r2SCAN meta-GGA predicts that orthorhombic LiCaN (Pnma, no. 62) has a lattice thermal conductivity along the most conductive direction at 300 K (BTE, r2SCAN) of 11.89 W/m·K.
r2SCAN meta-GGA gives BaSb2O6 (P-31m) a lattice thermal conductivity along the most conductive direction at 300 K (BTE, r2SCAN) of 10.60 W/m·K.
r2SCAN meta-GGA predicts that monoclinic Tl$_{2}$Cu$_{2}$HfS$_{4}$ (C2/m, no. 12) has a lattice thermal conductivity along the most conductive direction at 300 K (BTE, r2SCAN) of 1.26 W/m·K.
r2SCAN meta-GGA gives 2H delafossite YCuO$_{2}$ a lattice thermal conductivity along the most conductive direction at 300 K (BTE, r2SCAN) of 27.86 W/m·K and a κ$_{L}$(isotopically pure)/κ$_{L}$(natural) − 1 (r2SCAN, 300 K) of 1.67 %.
r2SCAN meta-GGA gives trigonal CaMg$_{2}$Sb$_{2}$ (P$\bar{3}$m1, no. 164) a lattice thermal conductivity along the most conductive direction at 300 K (BTE, r2SCAN) of 5.58 W/m·K.
r2SCAN meta-GGA gives Mg5VN5 (Pbcm) a lattice thermal conductivity along the most conductive direction at 300 K (BTE, r2SCAN) of 5.82 W/m·K.
r2SCAN meta-GGA gives rock salt yttrium monoarsenide (Fm$\bar{3}$m, no. 225) (temperature: 300, grain: 20) (remark: without scattering by electrons; metallic, and in good metals electrons carry most of the heat; the lattice part leaves out scattering by electrons, so may be too high) a lattice thermal conductivity along the most conductive direction at 300 K (BTE, r2SCAN) of 38.26 W/m·K, a mean κ$_{lat}$ at 300 K with no phonon–isotope scattering (r2SCAN phonon BTE) of 38.26 W/m·K, an a-axis lattice thermal conductivity at 300 K (r2SCAN, phonon BTE) of 38.26 W/m·K, a b-axis κ$_{l}$ at T = 300 K obtained by solving the BTE with the r²SCAN functional of 38.26 W/m·K and a c-axis lattice thermal conductivity at 300 K from the Boltzmann transport equation with r2SCAN of 38.26 W/m·K.
r2SCAN meta-GGA gives Mg4VO5 (C2/m) (temperature: 300) (remark: without scattering by spins) a lattice thermal conductivity along the most conductive direction at 300 K (BTE, r2SCAN) of 31.83 W/m·K, a mean κ$_{lat}$ at 300 K with no phonon–isotope scattering (r2SCAN phonon BTE) of 28.82 W/m·K, an a-axis lattice thermal conductivity at 300 K (r2SCAN, phonon BTE) of 27.41 W/m·K, a b-axis κ$_{l}$ at T = 300 K obtained by solving the BTE with the r²SCAN functional of 31.83 W/m·K and a c-axis lattice thermal conductivity at 300 K from the Boltzmann transport equation with r2SCAN of 21.98 W/m·K.
r2SCAN+rVV10 gives MgCd2Se3 (Cmc21) (temperature: 300) a lattice thermal conductivity along the most conductive direction at 300 K (BTE, r2SCAN) of 4.38 W/m·K, a mean κ$_{lat}$ at 300 K with no phonon–isotope scattering (r2SCAN phonon BTE) of 3.86 W/m·K, a 4ph scattering rate Γ$_{4ph}$ normalised by the total rate for heat-carrying modes at 300 K (BTE with r2SCAN force constants) of 21.6 %, a Λ at κ$_{cum}$/κ$_{L}$ = 0.5 (r2SCAN phonon BTE, 300 K) of 140.9 nm, an a-axis lattice thermal conductivity at 300 K (r2SCAN, phonon BTE) of 3.50 W/m·K and a b-axis κ$_{l}$ at T = 300 K obtained by solving the BTE with the r²SCAN functional of 3.54 W/m·K.
r2SCAN+rVV10 predicts that tetragonal SrZnCl$_{4}$ (I4$_{1}$/a, no. 88) has a lattice thermal conductivity along the most conductive direction at 300 K (BTE, r2SCAN) of 1.57 W/m·K.
r2SCAN meta-GGA predicts that NaCdSbS3 (C2/c) has a lattice thermal conductivity along the most conductive direction at 300 K (BTE, r2SCAN) of 1.15 W/m·K.
r2SCAN meta-GGA gives tetragonal LiCu$_{2}$SbS$_{4}$ (I$\bar{4}$2m, no. 121) a lattice thermal conductivity along the most conductive direction at 300 K (BTE, r2SCAN) of 5.05 W/m·K.
r2SCAN meta-GGA gives Sr2ScGaO5 (Ima2) a lattice thermal conductivity along the most conductive direction at 300 K (BTE, r2SCAN) of 3.14 W/m·K.
r2SCAN+rVV10 gives orthorhombic CdAlBiTe (Pmn2$_{1}$, no. 31) (temperature: 300) a lattice thermal conductivity along the most conductive direction at 300 K (BTE, r2SCAN) of 5.42 W/m·K, a mean κ$_{lat}$ at 300 K with no phonon–isotope scattering (r2SCAN phonon BTE) of 4.36 W/m·K, a 4ph scattering rate Γ$_{4ph}$ normalised by the total rate for heat-carrying modes at 300 K (BTE with r2SCAN force constants) of 22.7 %, a Λ at κ$_{cum}$/κ$_{L}$ = 0.5 (r2SCAN phonon BTE, 300 K) of 115.8 nm, an a-axis lattice thermal conductivity at 300 K (r2SCAN, phonon BTE) of 5.42 W/m·K and a b-axis κ$_{l}$ at T = 300 K obtained by solving the BTE with the r²SCAN functional of 3.49 W/m·K.
r2SCAN meta-GGA predicts that B-niobia (C2/c, no. 15) has a lattice thermal conductivity along the most conductive direction at 300 K (BTE, r2SCAN) of 8.22 W/m·K.
r2SCAN meta-GGA gives defect chalcopyrite HgIn$_{2}$Te$_{4}$ (I$\bar{4}$, no. 82) a lattice thermal conductivity along the most conductive direction at 300 K (BTE, r2SCAN) of 1.55 W/m·K and a κ$_{L}$(isotopically pure)/κ$_{L}$(natural) − 1 (r2SCAN, 300 K) of 0.6 %.
r2SCAN+rVV10 predicts that tetragonal Zn$_{3}$BeTe$_{4}$ (I$\bar{4}$2m, no. 121) (temperature: 300) has a lattice thermal conductivity along the most conductive direction at 300 K (BTE, r2SCAN) of 16.10 W/m·K, a mean κ$_{lat}$ at 300 K with no phonon–isotope scattering (r2SCAN phonon BTE) of 16.44 W/m·K, a 4ph scattering rate Γ$_{4ph}$ normalised by the total rate for heat-carrying modes at 300 K (BTE with r2SCAN force constants) of 14.6 %, a Λ at κ$_{cum}$/κ$_{L}$ = 0.5 (r2SCAN phonon BTE, 300 K) of 341.9 nm, an a-axis lattice thermal conductivity at 300 K (r2SCAN, phonon BTE) of 16.10 W/m·K and a b-axis κ$_{l}$ at T = 300 K obtained by solving the BTE with the r²SCAN functional of 16.10 W/m·K.
r2SCAN+rVV10 predicts that tetragonal Y$_{5}$AgTe$_{4}$ (I4/m, no. 87) (temperature: 300) (remark: without scattering by electrons; metallic, and in good metals electrons carry most of the heat; the lattice part leaves out scattering by electrons, so may be too high) has a lattice thermal conductivity along the most conductive direction at 300 K (BTE, r2SCAN) of 17.52 W/m·K, a mean κ$_{lat}$ at 300 K with no phonon–isotope scattering (r2SCAN phonon BTE) of 14.73 W/m·K, an a-axis lattice thermal conductivity at 300 K (r2SCAN, phonon BTE) of 12.96 W/m·K, a b-axis κ$_{l}$ at T = 300 K obtained by solving the BTE with the r²SCAN functional of 12.96 W/m·K and a c-axis lattice thermal conductivity at 300 K from the Boltzmann transport equation with r2SCAN of 17.52 W/m·K.
r2SCAN meta-GGA gives diamond-cubic germanium a lattice thermal conductivity along the most conductive direction at 300 K (BTE, r2SCAN) of 62.39 W/m·K.
r2SCAN+D4 predicts that 2H-WTe2 (P63/mmc) has a lattice thermal conductivity along the most conductive direction at 300 K (BTE, r2SCAN) of 23.93 W/m·K.
r2SCAN+rVV10 gives Pr3GaTe2 (C2/m) (temperature: 300) (remark: without scattering by electrons; metallic, and in good metals electrons carry most of the heat; the lattice part leaves out scattering by electrons, so may be too high) a lattice thermal conductivity along the most conductive direction at 300 K (BTE, r2SCAN) of 13.28 W/m·K, a mean κ$_{lat}$ at 300 K with no phonon–isotope scattering (r2SCAN phonon BTE) of 12.43 W/m·K, an a-axis lattice thermal conductivity at 300 K (r2SCAN, phonon BTE) of 13.16 W/m·K, a b-axis κ$_{l}$ at T = 300 K obtained by solving the BTE with the r²SCAN functional of 11.15 W/m·K and a c-axis lattice thermal conductivity at 300 K from the Boltzmann transport equation with r2SCAN of 12.69 W/m·K.
r2SCAN+rVV10 predicts that monoclinic Bi$_{2}$OSe$_{2}$ (C2/m, no. 12) has a lattice thermal conductivity along the most conductive direction at 300 K (BTE, r2SCAN) of 4.08 W/m·K.
r2SCAN meta-GGA gives monoclinic AgGaSeS (Cc, no. 9) a lattice thermal conductivity along the most conductive direction at 300 K (BTE, r2SCAN) of 0.81 W/m·K.
r2SCAN+rVV10 gives monoclinic LaSc$_{3}$Te$_{6}$ (P2$_{1}$/m, no. 11) a lattice thermal conductivity along the most conductive direction at 300 K (BTE, r2SCAN) of 2.69 W/m·K.